With r2SCAN+rVV10 with HSE06 band edges, we obtain for the NaInSe2(10-14) (R-3m)/Pb2ZrTiO6(110) (I4mm) [perovskite (100)] heterojunction (remark: this method missed its lab check) an Ec(NaInSe2) - Ec(Pb2ZrTiO6) of -0.64 eV.
With DFT (r2SCAN), we obtain for Ta3Co in Pm-3n an AFM–PM transition temperature TN of 50 K, a T_ord (mean field) of 73 K, a Weiss temperature of -31 K and a total magnon bandwidth W_mag of 92 meV.